Computed values

| compound | symmetry | system | experiment | method | remark | result |
|---|---|---|---|---|---|---|
| Cu2Ga2TeSe3 | C2 | (30-1) surface | - | r²SCAN+rVV10 | - | surface energy 0.59 J/m2 |
| arsenopyrite-type RuSbS | - | (111̄) slab | - | r²SCAN+rVV10 | - | surface energy 1.51 J/m2 |
| Al₄CoFe₃ | P4/mmm | - | - | PBEsol | - | formation energy -0.41 eV/atom |
| rhombohedral Sb | - | (0001) slab | - | r2SCAN | on (0001) | barrier to splitting adsorbed H2O in r2SCAN 1.76 eV; barrier to splitting gaseous H2O in r2SCAN 1.64 eV; energy of H2O's fragments side by side in r2SCAN 1.31 eV; transition-state energy for splitting H2O in r2SCAN 1.639 eV |
| BeSi₁₂O₂₄ | P1 | non-spin-polarized | - | r2SCAN | - | density 1.84 g/cm³; cohesive energy 6.33 eV/atom |
| FeB-type ThSi | - | (010) slab | - | r2SCAN | - | work function 2.89 eV |
| Pd3Te2 | R32 | - | Pd3Te2 (Rh3Te2 type, Cmcm): density = 9.87 g/cm³ (X-ray density, X-ray diffraction) | revTPSS | - | density 9.19 g/cm³; states at Fermi level 0.33 per eV per atom |
| Ru₂Y₂O₇ | Fd3̄m | - | - | HSE06 | - | calculated band gap 1.58 eV |
| Li₃PS₄ | I4̄2m | - | - | r²SCAN+rVV10 | - | formation energy -1.07 eV/atom |
| Ti36F | P-3m1 | no spin | - | r2SCAN | - | calculated band gap 0.00 eV |
| Ba₃As₄ | Fdd2 | - | - | r²SCAN+rVV10 | - | volume 32.7 Å³/atom |
| ScY₂N₃ | P3̄m1 | - | - | HSE06 | - | formation energy -1.84 eV/atom |
| NiSc₂Ge | P2₁/m | - | - | r2SCAN | - | formation energy -0.74 eV/atom |
| O3-VNaO₂ | - | (101̄4) slab | - | r2SCAN | - | adsorption energy of H by r2SCAN 0.22 eV; adsorption energy of OH by r2SCAN -0.822 eV; adsorption energy of H less that of OH by r2SCAN 1.04 eV |
| GaMg₂LiS₄ | I4̄2m | - | - | HSE06 | - | calculated least direct gap 4.41 eV; calculated band gap with spin-orbit coupling 4.40 eV |
| Ti3GaC | Cmcm | - | - | r2SCAN | - | volume 14.1 Å³/atom |